Simulation summary

[DFT (r2SCAN)] P4Pd7Tb3 [C2/m]: plasma frequency ω_p = 2.61 eV, RMS Fermi velocity = 2.84 ×10⁵ m/s, λ × ρ_0 = 23.0 ×10⁻¹⁶ Ω m², minimum plasma frequency = 2.20 eV, maximum plasma frequency = 2.98 eV, ρ_0λ along the best axis = 18.1 ×10⁻¹⁶ Ω m²
[DFT (r2SCAN)] AgHfPd [P4/nmm]: plasma frequency ω_p = 4.13 eV, RMS Fermi velocity = 6.23 ×10⁵ m/s, λ × ρ_0 = 18.3 ×10⁻¹⁶ Ω m², minimum plasma frequency = 3.41 eV, maximum plasma frequency = 4.45 eV, ρ_0λ along the best axis = 15.5 ×10⁻¹⁶ Ω m²
[DFT (r2SCAN)] ZrNiPd2 [P4/mmm]: plasma frequency ω_p = 2.52 eV, RMS Fermi velocity = 3.96 ×10⁵ m/s, λ × ρ_0 = 41.8 ×10⁻¹⁶ Ω m², minimum plasma frequency = 2.45 eV, maximum plasma frequency = 2.65 eV, ρ_0λ along the best axis = 36.8 ×10⁻¹⁶ Ω m²
[DFT (r2SCAN)] Au6MgY5 [Immm]: plasma frequency ω_p = 4.32 eV, RMS Fermi velocity = 5.39 ×10⁵ m/s, λ × ρ_0 = 15.2 ×10⁻¹⁶ Ω m², minimum plasma frequency = 3.91 eV, maximum plasma frequency = 4.84 eV, ρ_0λ along the best axis = 12.7 ×10⁻¹⁶ Ω m²
[DFT (r2SCAN)] Co2In5La4 [P2/m]: plasma frequency ω_p = 2.91 eV, RMS Fermi velocity = 3.67 ×10⁵ m/s, λ × ρ_0 = 23.8 ×10⁻¹⁶ Ω m², minimum plasma frequency = 2.43 eV, maximum plasma frequency = 3.61 eV, ρ_0λ along the best axis = 17.2 ×10⁻¹⁶ Ω m²
[r²SCAN+U] PbMnO3 [Pm-3m]: plasma frequency ω_p = 3.26 eV, RMS Fermi velocity = 3.73 ×10⁵ m/s, λ × ρ_0 = 19.5 ×10⁻¹⁶ Ω m², spin polarization P of the electric current = 94 %
[DFT (r2SCAN)] AlC2GaZr4 [P-6m2]: plasma frequency ω_p = 3.83 eV, RMS Fermi velocity = 5.71 ×10⁵ m/s, λ × ρ_0 = 20.0 ×10⁻¹⁶ Ω m², minimum plasma frequency = 1.65 eV, maximum plasma frequency = 4.54 eV, ρ_0λ along the best axis = 14.5 ×10⁻¹⁶ Ω m²
[DFT (r2SCAN)] AuCa2Ni2 [Immm]: plasma frequency ω_p = 3.84 eV, RMS Fermi velocity = 4.87 ×10⁵ m/s, λ × ρ_0 = 17.1 ×10⁻¹⁶ Ω m², minimum plasma frequency = 3.48 eV, maximum plasma frequency = 4.11 eV, ρ_0λ along the best axis = 14.7 ×10⁻¹⁶ Ω m²
[r²SCAN+rVV10] CuSe3Te4Y8 [R-3m]: plasma frequency ω_p = 2.43 eV, RMS Fermi velocity = 3.23 ×10⁵ m/s, λ × ρ_0 = 29.3 ×10⁻¹⁶ Ω m², minimum plasma frequency = 2.20 eV, maximum plasma frequency = 2.54 eV, ρ_0λ along the best axis = 27.0 ×10⁻¹⁶ Ω m²
[DFT (r2SCAN)] Rh5Ti3 [Pbam]: plasma frequency ω_p = 3.07 eV, RMS Fermi velocity = 3.21 ×10⁵ m/s, λ × ρ_0 = 18.9 ×10⁻¹⁶ Ω m², minimum plasma frequency = 2.91 eV, maximum plasma frequency = 3.29 eV, ρ_0λ along the best axis = 16.3 ×10⁻¹⁶ Ω m²
[DFT (r2SCAN)] Au7Zn [Fm-3m]: plasma frequency ω_p = 7.64 eV, RMS Fermi velocity = 11.5 ×10⁵ m/s, λ × ρ_0 = 10.0 ×10⁻¹⁶ Ω m²
[DFT (r2SCAN)] GeNbSc [P4/nmm]: plasma frequency ω_p = 3.68 eV, RMS Fermi velocity = 4.74 ×10⁵ m/s, λ × ρ_0 = 19.0 ×10⁻¹⁶ Ω m², minimum plasma frequency = 2.75 eV, maximum plasma frequency = 4.07 eV, ρ_0λ along the best axis = 16.6 ×10⁻¹⁶ Ω m²
[DFT (r2SCAN)] ordered Zr0.75Ti0.25Al2 [R3m]: plasma frequency ω_p = 1.64 eV, RMS Fermi velocity = 3.20 ×10⁵ m/s, λ × ρ_0 = 65.8 ×10⁻¹⁶ Ω m², minimum plasma frequency = 1.64 eV, maximum plasma frequency = 1.65 eV, ρ_0λ along the best axis = 65.8 ×10⁻¹⁶ Ω m²
[r²SCAN+rVV10] MnSSe [C2/m]: plasma frequency ω_p = 1.01 eV, RMS Fermi velocity = 2.62 ×10⁵ m/s, λ × ρ_0 = 130 ×10⁻¹⁶ Ω m², minimum plasma frequency = 0.76 eV, maximum plasma frequency = 1.24 eV, ρ_0λ along the best axis = 89.8 ×10⁻¹⁶ Ω m²
[DFT (r2SCAN)] CaCu2MgSi2 [P-3m1]: plasma frequency ω_p = 4.81 eV, RMS Fermi velocity = 6.88 ×10⁵ m/s, λ × ρ_0 = 15.2 ×10⁻¹⁶ Ω m², minimum plasma frequency = 4.33 eV, maximum plasma frequency = 5.04 eV, ρ_0λ along the best axis = 14.2 ×10⁻¹⁶ Ω m²
[DFT (r2SCAN)] Al4Ir3Mn [Pmmm]: plasma frequency ω_p = 4.29 eV, RMS Fermi velocity = 5.40 ×10⁵ m/s, λ × ρ_0 = 16.5 ×10⁻¹⁶ Ω m², minimum plasma frequency = 3.30 eV, maximum plasma frequency = 5.14 eV, ρ_0λ along the best axis = 11.3 ×10⁻¹⁶ Ω m²